Calculated properties

rhombohedral LiF2H [R-3m, no. 166] | DFT-r2SCAN | CBM effective mass: 0.76 m_0